DFT results

Compound; Symmetry; Case; Theory; Remark; Result
HfZrSn2S8; Pm; +2% biaxial strain in the (001) plane, other dimensions held; PBE+D3(BJ); -; "harmonic average of the effective mass of holes over crystal directions 0.652 m_0; strain energy 6.290 meV/atom; mean in-plane normal stress in the tension-positive convention 2.157 GPa"
Sn3GeSi2N8; Imm2, No. 44; [001], [010] shear strain component = +2.25%; DFT-LDA; -; harmonic average of the effective mass of holes over crystal directions 0.894 m_0
K2Ca2AsSb; P4mm, No. 99; -; DFT (PBEsol); doubtful; harmonic average of the effective mass of holes over crystal directions 2.247 m_0
Cu2InGaO4; P-3m1; at 6 GPa; PW91; doubtful; harmonic average of the effective mass of holes over crystal directions 2.943 m_0
BaSnO2; P4mm, No. 99; -; DFT-LDA; doubtful; harmonic average of the effective mass of holes over crystal directions 0.897 m_0
PCl5; P21/c, No. 14; -; optB88-vdW; -; harmonic average of the effective mass of holes over crystal directions 3.369 m_0
ordered Ge0.5Si0.5O2; C2221, No. 20; uniaxially strained by +1% along [001]; DFT (PBE); -; harmonic average of the effective mass of holes over crystal directions 2.578 m_0
Sn3ZnO4; Fmm2, No. 42; -; PBE+D3(BJ); doubtful; harmonic average of the effective mass of holes over crystal directions 1.211 m_0
YScAl2N4; C2/m, No. 12; -; WC; -; harmonic average of the effective mass of holes over crystal directions 0.467 m_0
AlTaCl8; P2, No. 3; -; r2SCAN+rVV10; doubtful; harmonic average of the effective mass of holes over crystal directions 5.046 m_0
Cu4ClI3; Cm; +3.6% shear strain between [001] and [010]; DFT (PBE); -; harmonic average of the effective mass of holes over crystal directions 0.571 m_0
Na2TaNbO6; R3, No. 146; -; vdW-DF-C09; doubtful; harmonic average of the effective mass of holes over crystal directions 4.934 m_0